| compound | case | theory | remark | electric quadrupole interaction constant C_Q(⁶⁷Zn) [MHz] | electric-field-gradient (EFG) asymmetry η |
|---|---|---|---|---|---|
| InGaZnO4 in a low-density amorphous state at 5.53 g/cm³ | Zn atom (neighbours O at 1.96, 1.99, 2.02 and 2.04 Å; nearest metal In at 2.99 Å; 2.67 Å from the defect) at interstitial H (charge +1; as a hydroxyl; nearest metals Zn at 2.4 Å, Zn at 2.5 Å, Zn at 2.7 Å, In at 3.1 Å and Ga at 3.4 Å) | HSE06 on r2SCAN geometries | such values missed their lab check; a learned potential made the glass; includes a lasting rearrangement of the glass | 10.9 | 0.86 |